Calculated properties

tetragonal HfSiO4 (I4_1/amd, No. 141), hydrogen–phosphorus complex (H_i–P_Si), charge -1, spin 1/2, about C1 symmetry, nucleus: O with 1 Si at 1.63 Å and 2 Hf at 2.12 to 2.27 Å, 3.17 Å from the atom with the most spin | r²SCAN on HSE06 geometries (remark: this charge is never the stable one; the sign means little, as η is near 1) | ¹⁷O C_Q -2.57 MHz
α-quartz SiO2, lithium–carbon complex (Li_i–C_O), total spin moment of 1 μB in the +2 charge state and 2 μB in the +1 charge state, with a metastable structure in the +2 charge state | DD-r²SCAN (remark: one charge is never the lowest (negative U); it has rearranged away from the named sites; the pair isn't bound at some charges; one vibration describes it poorly; such values missed their lab check) | Huang–Rhys factor for lattice relaxation after the charge-state change +1 → +2, evaluated in charge state +2 56 | effective harmonic phonon energy of the q = +2 potential energy curve in the +2/+1 configuration coordinate diagram 28 meV | Huang–Rhys factor for lattice relaxation after the charge-state change +2 → +1, evaluated in charge state +1 30 | effective harmonic phonon energy of the q = +1 potential energy curve in the +2/+1 configuration coordinate diagram 31 meV | emission bandwidth at 0 K for electron capture by a center of charge +2 0.54 eV
Sr/Nb co-substituted Pca2₁ HfO2 (Sr on 6.25% of cation sites, Nb on 12.5% of cation sites), stress-free, one Hf26Nb4Sr2O64 SQS, monodomain, 1 = long axis, 3 = polarization direction with fluorite as the nonpolar reference | GGA-PBEsol (remark: not checked against measurements) | piezoelectric stress coefficient e33 -1.13 C/m² | piezoelectric stress coefficient e31 -2.11 C/m² | piezoelectric stress coefficient e32 -1.72 C/m² | piezoelectric stress coefficient e15 -0.17 C/m² | piezoelectric stress coefficient e24 0.88 C/m²
rhombohedral LaAlO3 (R-3c), Ga migration by the interstitial mechanism, path: the lowest for long-range travel, charge +1 | HSE (remark: rough, as the host's stress is far from linear; a rival form or path lies close; not checked against measurements) | lowest principal value of the elastic dipole difference, saddle point minus orientation-averaged ground state (positive = expansive) -3.5 eV | ΔP_2 (ΔP_1 ≤ ΔP_2 ≤ ΔP_3), principal values of the saddle-point elastic dipole minus the orientation-averaged ground-state dipole, positive = expansive -0.7 eV | largest principal value of the saddle-point elastic dipole tensor relative to the orientationally averaged ground-state dipole tensor (positive for lattice expansion) 22.3 eV